First-principles data

| compound | space group | case | functional | result |
|---|---|---|---|---|
| rhombohedral Sc2GeTe | R-3m | - | vdW-DF3-opt1 | electronic DOS in a window of about ±0.2 eV centered on the Fermi energy 0.183 states/eV per atom; average Fermi velocity 5.826 10⁵ m/s |
| trigonal Mo4HfTa | P-3m1 | - | HSE06 hybrid DFT | electronic DOS in a window of about ±0.2 eV centered on the Fermi energy 0.652 states/eV per atom |
| TiCuAl2 | I-4m2 | - | HSEsol | electronic DOS in a window of about ±0.2 eV centered on the Fermi energy 0.590 states/eV per atom; average Fermi velocity 4.856 10⁵ m/s; shear modulus (VRH average) 59.76 GPa; E_Hill 154.1 GPa; Poisson's ratio from the Hill-averaged bulk and shear moduli 0.289; isotropic aggregate VP 6.528 km s⁻¹ |
| orthorhombic VTiGe | Pmm2 | - | PBEsol+SOC | electronic DOS in a window of about ±0.2 eV centered on the Fermi energy 0.730 states/eV per atom |
| L12 InAg3 | - | uniaxial [111] strain of -0.5% | LAK | electronic DOS in a window of about ±0.2 eV centered on the Fermi energy 0.315 states/eV per atom; average Fermi velocity 12.24 10⁵ m/s |
| trigonal Mo2Si | P-31m | - | TM | electronic DOS in a window of about ±0.2 eV centered on the Fermi energy 0.449 states/eV per atom |
| orthorhombic PtIrLa | Imma | - | optB88-vdW | electronic DOS in a window of about ±0.2 eV centered on the Fermi energy 0.684 states/eV per atom |
| trigonal W2TaHf2N5 | P3m1 | keeping the Ti2TaW2N5 lattice | OFR2 | electronic DOS in a window of about ±0.2 eV centered on the Fermi energy 0.252 states/eV per atom |
| Mo6SiAs | Pm-3 | - | BLYP | electronic DOS in a window of about ±0.2 eV centered on the Fermi energy 0.555 states/eV per atom |
| rhombohedral Rh3Ca2As | R-3m | - | DFT-LDA | electronic DOS in a window of about ±0.2 eV centered on the Fermi energy 0.517 states/eV per atom |
| tetragonal CuZrSc4 | P4/mmm | - | DFT (PBEsol) | electronic DOS in a window of about ±0.2 eV centered on the Fermi energy 1.280 states/eV per atom; shear modulus (VRH average) 36.65 GPa; E_Hill 93.45 GPa; C11 123.8 GPa; C12 32.53 GPa; C13 51.84 GPa |
| MgZr2N | R3m | - | r2SCAN meta-GGA | electronic DOS in a window of about ±0.2 eV centered on the Fermi energy 0.569 states/eV per atom; average Fermi velocity 3.623 10⁵ m/s; Drude plasma energy ħω_p averaged over directions 3.614 eV; Drude ħω_p (ab-plane component) 3.870 eV; c-axis Drude plasma frequency 3.039 eV; direction-averaged ρλ 16.35 10⁻¹⁶ Ω m² |